CsMgVCl6 (space group C2, #5) by r²SCAN+U+rVV10 => V_zz(Cs) -8.16 ×10²¹ V/m², asymmetry parameter of the electric field gradient at Cs 0.03, Cs quadrupolar coupling magnitude 0.676 MHz, Cs NQR frequency ν_NQR (highest line) 0.145 MHz, V_zz(Mg) 0.174 ×10²¹ V/m², asymmetry parameter of the electric field gradient at Mg 0.64
Ba2SnBi4 (space group I4/mmm) by r²SCAN+rVV10 => V_zz(Bi) -72.5 ×10²¹ V/m², asymmetry parameter of the electric field gradient at Bi 0.71, Bi quadrupolar coupling magnitude 740 MHz, Bi NQR frequency ν_NQR (highest line) 118 MHz